LDA gives FeRu [Pm-3m] (remark: not the ground state) an atomic volume of 12.0 Å^3/atom.